Task: estimate the ωB97M-V/SMD//B3LYP-D4 result for aqueous H2O2 oxidation of the Si–H bond in the SiGe model cluster Si(GeH3)2(SiH3)–H (3 extra explicit H2O, [etchant] = 1 M, one-step oxidation, not the lowest path found) (remark: this method missed its lab check).
Answer: ΔG‡ at 25 °C (maximum rise in G from the reactants or any prior minimum) 147.7 kJ/mol

Task: estimate the r²SCAN result for brittle cleavage parallel to the (110) crystallographic plane of intermetallic RuTi (space group Pm-3m, cubic) (interlayer spacing 2.17 Å at the cut, mixed Ru/Ti termination on both faces).
Answer: broken-bond density 60.2 per nm² and constrained (uniaxial-strain) modulus M normal to the plane 379 GPa

Q: What does ωB97X-D3(BJ) give for the gas-phase oxidative addition Rh(CH2CHCH2)(CO) + GeH4 → RhH(CH2CHCH2)(GeH3)(CO)?
A: The Hirshfeld partial charge on the Rh atom of the first reactant is 0.19 e, the length of the reacting Ge–H bond in the second reactant is 1.53 Å, the Ge-H Mayer BO (reacting bond, reactant 2) is 0.96 and the Hirshfeld partial charge on the Ge atom of the second reactant is 0.24 e.

Task: estimate the r²SCAN result for N_O in rutile GeO2 (-1 charge state, C_2v configuration).
Answer: mean separation of the defect's nitrogen atom from 3 neighbouring germanium atoms 1.817 Å and total magnetic moment (spin contribution) 0 μB